| compound | symmetry | case | theory | remark | result | experimental value |
|---|---|---|---|---|---|---|
| (010) Si₄TiW surface | Amm2 | 5.0 Å thick film | DFT (PBEsol) | - | avg. NN distance rNN 2.532 Å; vertical distance between the film's topmost and bottommost nuclei 3.775 Å; separation of the closest pair of atoms 2.472 Å | - |
| (110) GeLaPt surface | I4₁md | 4.6 Å thick film | SevenNet-l3i5 (machine-learned potential) | - | surface energy σ 0.89 J/m2 | - |
| (11-20) CaGaGeH surface | P3m1 | 6.2 Å thick film | PBE0@PBE | - | calculated bandgap energy 1.41 eV | - |
| Ta2WMo2 | Cm | - | RPBE | doubtful: it includes the strain energy of another functional's geometry | heat of formation -0.08 eV atom⁻¹ | - |
| ordered Cd₀.₅Zn₀.₅O | P3m1 | - | DFT (LDA) | doubtful: it includes the strain energy of another functional's geometry | heat of formation -1.31 eV atom⁻¹ | - |
| Ge₂IrMn | P6/mmm | - | MACE-MPA-0 (machine-learned potential) | - | C44 52.27 GPa; frequency of the highest optical mode at Γ in the computed cell 245.6 cm⁻¹; polycrystalline Poisson's ratio ν (Hill average) 0.285; polycrystalline P-wave velocity 4.758 km/s; transverse acoustic velocity vT in polycrystalline form 2.611 km/s; ΘD (elastic) 342.0 K | - |
| MoO₃-II | - | 2D sheet, 3L | r2SCAN+rVV10 | - | cleavage energy Ecl 0.42 J/m2 | - |
| HfSe₂Te₂Zr | P3m1 | Bi(Te) (next to 3 Zr), x_Bi = 25% | r2SCAN+D3(BJ) | - | DOS within ~0.4 eV of EF 0.233 states/eV per atom | - |
| orthorhombic PtSi | Pnma | (010) surface, 9.0 Å film | DFT (PBE) | doubtful: it includes the strain energy of another functional's geometry | surface energy σ 1.45 J/m2 | - |
| C₂TaTi | R-3m | - | DFT (PBEsol) | - | average volume per atom 10.5 Å3/atom | - |
| (100) tetragonal HfO₂ surface | - | 5.4 Å thick film | DFT (LDA) | doubtful: it includes the strain energy of another functional's geometry | surface energy σ 2.26 J/m2 | - |
| BeGeS3 | R3m | B substituting for Ge, 1 in 7 | PBE+D3(BJ) | - | unit-cell parameter a 3.410 Å; lattice constant c 27.82 Å; mean distance between the dopant and its 6 nearest neighbours 2.638 Å; volume change per atom 0.514 % | - |
| AuSn₃ | P4/mmm | - | PET-MAD-S 1.6 (machine-learned potential) | - | average volume per atom 26.3 Å3/atom | - |
| AlAsIn₂P₂ | Cm | - | MACE-MPA-0 (machine-learned potential) | - | average volume per atom 25.3 Å3/atom | - |
| (100) alpha-cristobalite O₂Si surface | - | 10.2 Å thick film | DFT (PBE) | - | surface energy σ 1.89 J/m2 | O2Si (phase not stated): mean surface energy 0.287 J/m² (surface free energy in vacuo) |
| ordered Al₀.₇₅In₀.₂₅ | I4/mmm | - | DFT (r2SCAN) | - | average volume per atom 18.5 Å3/atom | - |
| (11-20) As₂B₃Sb surface | P3m1 | 3.5 Å thick film | DFT (PBEsol) | - | conduction band minimum below the vacuum level 4.20 eV | - |
| alpha-OPb | - | 2D sheet, layer count 1 | vdW-DF-C09 | - | cleavage energy Ecl 0.44 J/m2 | - |
| LaLuO₇Si₂ | C2 | Al(Si), x_Al = 25% | DFT (r2SCAN) | - | calculated largest gap near EF 5.142 eV; calculated energy separation between the highest filled and lowest empty states 0.000 eV | - |
| (001) rocksalt CNb surface | Fm-3m | 8.9 Å thick film | DFT (LDA) | doubtful: it includes the strain energy of another functional's geometry | surface energy σ 1.86 J/m2 | CNb (Fm-3m): mean surface energy 2.35 J/m² |
| Mo₂Zr Laves phase | - | v(Mo) (q = 0), 24-site supercell | DFT (PBE) | - | DOS within ~0.4 eV of EF 0.874 states/eV per atom | - |
| (010) ordered Sn₀.₂₅Ge₀.₇₅Te surface | Cm | 8.4 Å thick film | DFT (PBEsol) | - | avg. NN distance rNN 2.801 Å; vertical distance between the film's topmost and bottommost nuclei 6.634 Å; separation of the closest pair of atoms 2.767 Å | - |
| Al₄As₅Ga₄P₃ | Pm | Sn(Ga) (site 4 of 4), substitution level 1/8 | DFT (r2SCAN) | - | substitution energy E_sub 1.71 eV | - |
| (010) Al₆As₃P₂Sb surface | Cm | 18.1 Å thick film | MS2 | - | VBM depth below vacuum 5.36 eV | - |
| HfSn2S5Se | - | sheet | DFT (PBE) | - | unit-cell parameter a 3.707 Å; unit-cell parameter b 19.37 Å; avg. NN distance rNN 2.581 Å; thickness between the outermost atoms 3.101 Å; avg. distance from S to its 3 NNs 2.594 Å | - |
| MgNiO2 | C2/m | neutral Ni vacancy (site 2 of 2), 24-atom cell, from the pure elements | vdW-DF2 | doubtful: it includes the strain energy of another functional's geometry | ΔEf 0.65 eV | - |
| (110) monoclinic Ge₂In₂O₇ surface | - | 10.6 Å thick film | DFT (PBE) | - | VBM depth below vacuum 7.38 eV | - |
| γ-GaSe | R3m | sheet, 1 layer | r2SCAN+rVV10 | doubtful: it includes the strain energy of another functional's geometry | heat of formation -0.62 eV atom⁻¹ | - |
| Br₄Cs₂Pd | P4/mmm | - | HSE06@PBE | doubtful | calculated largest gap near EF 2.876 eV | - |
| AlC₂Ta₃ MAX phase | - | - | optB86b-vdW | - | DOS within ~0.4 eV of EF 0.205 states/eV per atom | - |
| Ir3Ge7-type Mo₃Sb₇ | - | Cd(Sb) (7-fold site), x_Cd = 7.14% | DFT (PBEsol) | - | unit-cell parameter a 9.529 Å; mean distance between the dopant and its 7 nearest neighbours 3.048 Å; volume change per atom -0.371 % | - |
| ScGa3O6 | R3 | - | DFT (PBEsol) | - | calculated bandgap energy 3.35 eV | - |